Simulation summary

compound; case; method; remark; result
freestanding (-111)-oriented monoclinic ZrO2 (P21/c) thin film with a thickness of 2 cation layers; clean slab with optimized in-plane lattice vectors, areas as cleaved; r2SCAN+rVV10; not checked against measurements; "surface energy (mean of both faces) 1.2 J/m2; energy relative to the bulk monoclinic (P21/c) phase 860.5 meV per cation; magnitude of the difference between its faces' vacuum levels 0.00 eV"
freestanding (111)-oriented monoclinic Hf0.5Zr0.5O2 (P21/c) thin film with a thickness of 5 cation layers; Hf and Zr planes interleaved one by one, top and bottom faces each gaining 1 O as peroxide per 49 Å² cell; one-shot HSE06 on r2SCAN+rVV10 orbitals and geometries; not checked against measurements; "surface energy (mean of both faces, relative to the crystal and free O2 at 0 K) 1.4 J/m2; energy relative to the bulk monoclinic (P21/c) phase and free O2 at 0 K 442.6 meV per cation; energy change from the bare film (per O added as a peroxide, taking up O2, negative if favorable) 0.470 eV; change in ionisation energy from the bare film (from the bulk band edge, mean of both faces) 0.24 eV"
freestanding HfO2 membrane with (110) faces and 6 cation layers, derived from the tetragonal P42/nmc polymorph; clean surfaces, (1×2) surface unit cell, relaxed under symmetry constraints, indices of the 3.6 × 3.6 × 5.2 Å bulk cell; HSE06 on r2SCAN+rVV10 geometries; "not checked against measurements; keeps its phase only while its symmetry is held"; "surface energy (mean of both faces) 1.8 J/m2; energy relative to the bulk monoclinic (P21/c) phase 630.8 meV per cation; magnitude of the difference between its faces' vacuum levels 0.00 eV"